Simulation summary

Q: What does PBEsol+DMFT give for AuCoRh [P4/nmm, no. 129]?
A: The largest lasting moment of a d shell in the paramagnet is 1.158 μB, the largest instantaneous moment of a d shell is 1.759 μB and the mass enhancement of the quasiparticles is 2.523.

Q: What does PBEsol+DMFT give for Ba3HfMn2O9 [P-3m1, no. 164] (+4.5% shear strain between [0001] and [11-20])?
A: The largest lasting moment of a d shell in the paramagnet is 2.977 μB and the largest instantaneous moment of a d shell is 3.179 μB.

Q: What does PBEsol+DMFT give for Cl6CsNiRh [P-31m, no. 162]?
A: The largest lasting moment of a d shell in the paramagnet is 1.838 μB and the largest instantaneous moment of a d shell is 1.879 μB.

Task: estimate the PBEsol+DMFT result for AsCoCu [P4/nmm, no. 129].
Answer: largest lasting moment of a d shell in the paramagnet 0.248 μB, largest instantaneous moment of a d shell 1.405 μB and mass enhancement of the quasiparticles 1.353

Task: estimate the PBEsol+DMFT result for NiP3Rh4Sr2 [P-4m2, no. 115] (+1% biaxial strain in the (100) plane).
Answer: largest lasting moment of a d shell in the paramagnet 0.246 μB, largest instantaneous moment of a d shell 1.190 μB and mass enhancement of the quasiparticles 1.348

Q: What does PBEsol+DMFT give for Fe3Ni5 [P4/mmm, no. 123] (on the lattice of Pt3Ni5)?
A: The largest lasting moment of a d shell in the paramagnet is 2.563 μB and the largest instantaneous moment of a d shell is 2.782 μB.

Q: What does PBEsol+DMFT give for Hf4NbS8Te2 [P3m1] (-1% uniaxial strain along [11-20])?
A: The largest lasting moment of a d shell in the paramagnet is 0.273 μB, the largest instantaneous moment of a d shell is 1.749 μB and the mass enhancement of the quasiparticles is 1.135.

Task: estimate the PBEsol+DMFT result for BFe3 [I-42m, no. 121] (+1.5% biaxial strain in the (001) plane).
Answer: largest lasting moment of a d shell in the paramagnet 1.123 μB, largest instantaneous moment of a d shell 2.049 μB and mass enhancement of the quasiparticles 2.361

Task: estimate the PBEsol+DMFT result for Ni5Zn [Cmmm, no. 65] (-3% uniaxial strain along [100]).
Answer: largest lasting moment of a d shell in the paramagnet 0.252 μB, largest instantaneous moment of a d shell 1.013 μB and mass enhancement of the quasiparticles 2.033

Task: estimate the PBEsol+DMFT result for Ge2Nb3SiV3 [P-62m, no. 189] (at 20 GPa).
Answer: largest lasting moment of a d shell in the paramagnet 0.455 μB, largest instantaneous moment of a d shell 1.889 μB and mass enhancement of the quasiparticles 1.350

Q: What does PBEsol+DMFT give for VAsSiO [Pmma]?
A: The largest lasting moment of a d shell in the paramagnet is 1.672 μB and the largest instantaneous moment of a d shell is 2.352 μB.

Q: What does PBEsol+DMFT give for Co2Fe5 [C2/m, no. 12] (+1.5% uniaxial strain along [010])?
A: The largest lasting moment of a d shell in the paramagnet is 2.001 μB and the largest instantaneous moment of a d shell is 2.454 μB.